Computed values

Q: What does r²SCAN give for tetragonal NbTiC2 (P4/mmm, tetragonal)?
A: The formation energy is -0.84 eV per atom.

Task: estimate the r²SCAN result for cubic AlPtLi2 (Fm-3m, cubic).
Answer: formation energy -0.49 eV per atom

Q: What does HSE give for trigonal W2ScKO8 (P-3m1, trigonal)?
A: The formation energy is -2.54 eV per atom.

Q: What does GGA-PBE give for BaRhSF (P4/nmm) (no spin)?
A: The formation energy is -1.91 eV per atom.

Q: What does r2SCAN+D4 give for monoclinic H4POCl (Cm, monoclinic)?
A: The formation energy is -0.58 eV per atom.

Task: estimate the r2SCAN+U result for triclinic Sr2NiSe3O9 (P-1, triclinic).
Answer: formation energy -1.80 eV per atom

Q: What does r²SCAN give for orthorhombic Re2WB6 (Cmcm, orthorhombic)?
A: The formation energy is -0.42 eV per atom.

Q: What does r2SCAN+rVV10 give for anticotunnite Cs2Se?
A: The formation energy is -1.32 eV per atom.

Q: What does r²SCAN give for Sr2C2S (C2/m)?
A: The formation energy is -1.06 eV per atom.

Q: What does r²SCAN give for tetragonal Ni2La2Li5N4 (I4/mmm, tetragonal)?
A: The formation energy is -0.74 eV per atom.

Task: estimate the r²SCAN result for orthorhombic CrMnTe2I (Pnma, orthorhombic).
Answer: formation energy -0.56 eV per atom

Task: estimate the r²SCAN result for cubic Rh2CoFe (Fm-3m, cubic).
Answer: formation energy -0.10 eV per atom

Task: estimate the r²SCAN result for tetragonal ordered K0.5Na0.5LaO2 (I-4m2, tetragonal).
Answer: formation energy -2.82 eV per atom

Q: What does r2SCAN+rVV10 give for tetragonal MgRb2SiSe4 (I-42m, tetragonal)?
A: The formation energy is -1.22 eV per atom.

Task: estimate the r²SCAN result for hexagonal Fe5V2 (P6/mmm, hexagonal).
Answer: formation energy 0.09 eV per atom

Task: estimate the r2SCAN+rVV10 result for K6BiH2Br (Fm-3m).
Answer: formation energy -0.70 eV per atom